According to ωB97X-D3(BJ), the reactant complex of the gas-phase oxidative addition Ru(C2H5)Cp(CO) + PH3 → RuH(C2H5)(PH2)Cp(CO) (spin singlet) has a molar entropy at 298 K and 1 bar referenced to the isolated reactants of -147.0 J/(mol K) and a Hirshfeld charge of the first reactant fragment of -0.14 e.

At the PBEsol on r2SCAN geometries level, Re substituting for Zr in amorphous Ru<sub>50</sub>Zr<sub>50</sub> (unweighted average over sites) (remark: the same calculation in r2SCAN missed its lab check; a learned potential made the glass; only 1 site gave a value; sites were chosen for an easy hop of the host's atom) shows a ΔQ relative to Zr self-diffusion (ΔE<sub>m</sub> − E<sub>b</sub>, vacancy mechanism, E<sub>b</sub> > 0 for attraction) of 0.53 eV.

At the LAK on r2SCAN geometries level, a Ga atom (bonded to 4 O at 1.82 to 1.86 Å) (the 3rd highest in coupling of 3 such) in amorphous multicomponent oxide with In, Ga and Zn cations in a mole ratio of 1:1:2 (defect-free quenched configuration #7) (remark: such values missed their lab check; a learned potential made the glass) shows a nuclear quadrupole coupling constant C_Q of ⁷¹Ga of -14.5 MHz.

At the r2SCAN+rVV10 level, the reaction N(surface) + 3/2 F2(g) → 3 F(surface) + 1/2 N2(g) on formerly bare NbN(100) after exchanging 10.3 N per nm² for F at 3 F per N (0.78 nm² slab cell) (remark: not checked against measurements; a rebuilt layer, which a real surface needn't reach; the slab may be too thin) shows an average reaction energy from zero to this coverage of -10.28 eV.

According to harmonic transition-state theory on RPBE//rev-vdW-DF2, the reaction N<sub>2</sub>H<sub>4</sub>* → 2 NH<sub>2</sub>* on Ir(111) precovered with 1.2 (EtCp) per nm² (slab cell with a surface area of 1.61 nm²) has a decadic logarithm of the forward rate coefficient in s⁻¹ at 200 °C of 8.3, a decadic logarithm of the forward rate coefficient in s⁻¹ at 300 °C of 8.9, a decadic logarithm of the forward rate coefficient in s⁻¹ at 400 °C of 9.4 and a lg(k<sub>rev</sub>/s⁻¹) at 300 °C, site-normalised, unit coverages of 2.3.

According to r2SCAN+rVV10, the band of the bend of OH bonded to Ga (mixed with the bend of OH bonded to two Zn; one mode per cell) at the reacting site after the step O-H* + O-ZnEt* → (O)2Zn* + C2H6 (earlier: ZnEt2 binds at O-H and loses Et as C2H6) on amorphous InGaZnO4 with 6.9 OH per nm² (1.2 nm² cell) (remark: not checked against measurements; one small patch, and a learned potential made the glass; the product may have lower forms) has an I<sub>IR</sub> per cell (E ⊥ surface) of 5.9 km/mol.

According to r²SCAN, an O atom (bonded to 2 In, 1 Ga and 1 Zn; 2.86 Å from the defect) at interstitial H (charge +1; as a hydroxyl; nearest metals Ga at 2.3 Å, In at 2.6 Å, In at 2.8 Å, Ga at 3.1 Å and In at 3.2 Å) in amorphous multicomponent oxide with In, Ga and Zn cations in a mole ratio of 2:1:1 (remark: not checked against measurements; a learned potential made the glass; includes a lasting rearrangement of the glass; without the cell's charged background, about 0.2 eV higher per unit of positive charge; with the core hole its sign may differ) has an O 1s BE shift (initial state only) vs. mean O BE of the defect-free film of 0.23 eV and an initial-state ΔBE(O 1s) vs. the same atom without the defect of 0.15 eV.

At the PBE0-D3(BJ)/SMD//B3LYP-D4 with no outer waters level, the aqueous conversion of [Sn(HPO4)(OH)(H2O)]⁻ (distorted trigonal pyramidal, singlet, ligand bound by 1 phosphoryl O, protonated at phosphoryl O) to [Sn(HPO4)(OH)]⁻ (trigonal pyramidal, singlet, ligand bound by 2 phosphoryl O, protonated at phosphoryl O) (balanced by liquid water; ligand, in any protonation state: phosphate) (remark: not checked against measurements) shows a ΔG°(25 °C) of 9.1 kJ mol⁻¹.

According to r2SCAN+rVV10, Mg_2 on clean tetragonal W<sub>2</sub>N(001) (β-Mo<sub>2</sub>N structure) (most stable cluster geometry obtained, surface reaction not included) (remark: this method missed its lab check; the program warned about an electronic state; the slab's magnetism may be an artefact; a cluster changed between flat and heaped in this method; the heaped form may be barely stable, or a saddle; the surface is metastable, as it has a lower form) has a −E<sub>form</sub> per atom of the adsorbed cluster, relative to isolated adatoms (positive = stable) of 0.12 eV and an E<sub>detach</sub> (one atom to an isolated adatom) of 0.25 eV.

According to HSE, P on Sb's site in stibnite Sb2S3 (Pnma) (on the 4c site with 6 S neighbours at a mean 2.84 Å) has a shortest P–S separation, defect charge +2 of 1.98 angstrom, a displacement of P from the lattice site in charge state +2 of 1.75 angstrom, a shortest P–S separation, defect charge 0 of 2.16 angstrom, a displacement of P from the lattice site in charge state 0 of 0.38 angstrom, a shortest P–S separation, defect charge -2 of 2.13 angstrom and a displacement of P from the lattice site in charge state -2 of 1.28 angstrom.

According to DD-RSH-CAM, Cd on the Nb site in ferroelectric LiNbO<sub>3</sub> (remark: a charge may not be stable) has a 300 K emission peak width (FWHM) for capture of a CBM electron by the -2 charge state of 0.84 eV.

At the rev-vdW-DF2 level, the reaction Rh(EtCp)(chd)* → Rh(chd)* + (EtCp)* on Rh(211) precovered with 11.2 H per nm² (1.78 nm² cell, chd: 1,3-cyclohexadiene) (remark: the saddle has no imaginary mode on a rigid slab; an earlier saddle may be higher) shows a Rh-C bond length in the transition state (breaking bond) of 2.84 angstrom, a Q<sub>ads</sub>^TS (Bader, net) of 0.01 e and a ZPE difference between transition state and initial state of -0.07 eV.

According to ωB97M-V/SMD//B3LYP-D4, the first transition state of Zr-O bond breaking in the wet etching of ZrO<sub>2</sub> by aqueous HF<sub>2</sub>⁻ (cluster model Zr(OH)F<sub>2</sub>-OZr(OH)<sub>3</sub>) (3 further explicit waters, etchant at 1 mol/L, a path on which the metal first binds the new group; at this point: Zr-F forms and H transfer) has a WBI(Zr–O_leaving) of 0.46, a central Zr atomic charge (IAO) of 1.85 e, a charge of the departing O atom in the intrinsic atomic orbital basis of -0.83 e and a Zr-F WBO (bond being formed) of 0.05.

At the r2SCAN + T-matrix and Boltzmann transport level, an interstitial N atom in In1 P1 (charge state q = 0, spin S = 1/2, defect density 1×10²⁰ cm⁻³) (remark: this method missed its lab check; leaves out scattering by the defect's spin or reorientation; rough, as an atom is too loosely held to be harmonic) shows a κ<sub>lat</sub>(200 K) of 33.9 W m-1 K-1, a κ<sub>lat</sub>(400 K) of 19.1 W m-1 K-1 and a κ<sub>lat</sub>(600 K) of 13.4 W m-1 K-1.

According to r²SCAN, an O atom (bonded to 2 In and 1 Ga; to 2 In, 1 Ga and 1 Zn without the defect; 1.80 Å from the defect) at an O vacancy (charge +2; the missing O was bonded to 2 In and 1 Ga; nearest metals Ga at 1.8 Å, In at 2.0 Å, In at 2.5 Å, In at 3.4 Å and Zn at 3.5 Å) in amorphous In-Ga-Zn oxide (In:Ga:Zn = 3:1:1) (remark: such values missed their lab check; a learned potential made the glass; includes a lasting rearrangement of the glass) has a C_Q(¹⁷O) of 5.71 MHz and a quadrupolar asymmetry parameter η<sub>Q</sub> of 0.27.

At the GGA-PBEsol level, Bi diffusion along the coincidence interface of Cu(111) with bcc Ta(110) (coincidence lattice with 14:10 surface cells, θ = 10.2°, ε(Ta) = 3.1%, -2.7%) (remark: the same calculation in r2SCAN missed its lab check; an idealized interface) shows a ΔE<sub>sub</sub> of Bi relative to the most stable Bi state there of 0.00 eV and an E(Bi_Cu + V_Cu pair) − E(most stable Bi state there) of 0.06 eV.

According to DD-RSH-CAM, Ag on Al's site in Al2SbAs (P-4m2) (an ordered alloy) (remark: spin-orbit coupling matters here, and is left out; less sure for a partly filled d or f shell; a less sure level) has a (0/-) thermodynamic transition level above the valence band edge of 0.57 eV and a (0/-) thermodynamic transition level below the conduction band edge of 0.85 eV.

According to harmonic transition-state theory on RPBE//rev-vdW-DF2, *CH<sub>3</sub>CH(CH<sub>3</sub>)CH<sub>3</sub> → *CH<sub>3</sub>C(CH<sub>3</sub>)CH<sub>3</sub> + *H on NiAl(100) (Al-terminated) (remark: the reactant is unbound in this method, so this means little) has a decadic logarithm of the forward rate coefficient in s⁻¹ at 200 °C of -2.8, a decadic logarithm of the forward rate coefficient in s⁻¹ at 300 °C of -0.2 and a decadic logarithm of the forward rate coefficient in s⁻¹ at 400 °C of 1.6.

According to HSE, Ir on the C site in C1 N4 Si2 (Aea2) has a shortest Ir–N separation, defect charge -2 of 1.75 angstrom, a displacement of Ir from the lattice site in charge state -2 of 1.17 angstrom, a shortest Ir–N separation, defect charge -3 of 1.80 angstrom, a displacement of Ir from the lattice site in charge state -3 of 1.09 angstrom, a shortest Ir–C separation, defect charge -4 of 1.93 angstrom and a displacement of Ir from the lattice site in charge state -4 of 1.79 angstrom.

According to rev-vdW-DF2, Si<sub>3</sub>H<sub>8</sub>* → SiH<sub>3</sub>SiHSiH<sub>3</sub>* + H* on NiSi<sub>2</sub>(111), Si-terminated, 1.7 PF<sub>3</sub> nm⁻² precoverage (slab cell with a surface area of 1.15 nm²) (remark: this method missed its lab check on clean surfaces' barriers) has a transition-state energy relative to the adsorbed reactant of 0.61 eV and an E<sub>TS</sub> − E(gas-phase reactant) of -0.01 eV.

At the rev-vdW-DF2 level, a SnS<sub>2</sub> monolayer on a polar single-layer CuBiP<sub>2</sub>S<sub>6</sub> substrate ((√3×√3)R30° on (1×1), polar layer strained to fit, with SnS<sub>2</sub> on its Cu-free face and its dipole pointing away from that face) (remark: not checked against measurements; this method probably binds layers somewhat too strongly) shows an interlayer binding energy E<sub>b</sub> of 16.17 meV/Å².

At the r²SCAN level, the 12 O atoms (those within 4 Å of the defect) at an O vacancy (charge +2; the missing O was bonded to 2 In and 1 Ga; nearest metals Ga at 2.0 Å, In at 2.3 Å, In at 2.5 Å, Ga at 2.7 Å and In at 3.0 Å) in amorphous ternary oxide containing indium and gallium in a mole ratio of 2 to 1 (remark: not checked against measurements; a learned potential made the glass; without the cell's charged background, about 0.2 eV higher per unit of positive charge) shows a site-averaged initial-state O 1s CLBE shift relative to the same sites without the defect of 0.13 eV.

According to r2SCAN on HSE06 geometries, Lu on Hf's site next to Zr on Hf's site in monoclinic HfO2 (P21/c) (charge 0, spin 1/2, about C1 symmetry, nucleus: O with 2 Hf at 2.11 to 2.21 Å and 1 Lu at 2.25 Å, with the most spin) (remark: in a test radical the isotropic part was over 25% off the all-electron value) has an a<sub>iso</sub>(¹⁷O) of -75.2 MHz and an axial component of the ¹⁷O hyperfine tensor, (A∥ − A<sub>iso</sub>)/2 of -96.4 MHz.

According to binary-encounter-Bethe (BEB) theory on G0W0 levels//ωB97X-D3(BJ), gaseous Cu(allyl) (name: (allyl)copper) (remark: not checked against measurements) has a Maxwell-averaged electron ionisation rate coefficient ⟨σv⟩ at T<sub>e</sub> = 2 eV of 6.3e-16 m³/s, a Maxwell-averaged electron ionisation rate coefficient ⟨σv⟩ at T<sub>e</sub> = 3 eV of 3.8e-15 m³/s, a Maxwell-averaged electron ionisation rate coefficient ⟨σv⟩ at T<sub>e</sub> = 5 eV of 2e-14 m³/s and a Maxwell-averaged electron ionisation rate coefficient ⟨σv⟩ at T<sub>e</sub> = 10 eV of 9.1e-14 m³/s.